Simulation summary

When the initial uptake of trimethylaluminium with no inhibitor on bare Ru(0001) as against amorphous Al₂O₃ with 7.2 × 10¹⁴ OH/cm² (at 10 Pa precursor) is calculated with transition-state theory on optB88-vdW//r2SCAN+rVV10 (no better than guessing on published processes) (remark: r2SCAN+rVV10 missed its lab check on sticking probabilities; first steps on ideal surfaces, not a film's selectivity; one patch of a glass that a learned potential made; the slab has a lower form; this approach missed its lab check on selectivity; uptake on Ru(0001) may be too high), the lg of the substrate-to-substrate uptake rate ratio, Ru(0001) divided by Al₂O₃, T = 150 °C is 0.0, the lg of the substrate-to-substrate uptake rate ratio, Ru(0001) divided by Al₂O₃, T = 250 °C is 0.0 and the lg of the substrate-to-substrate uptake rate ratio, Ru(0001) divided by Al₂O₃, T = 350 °C is 0.0.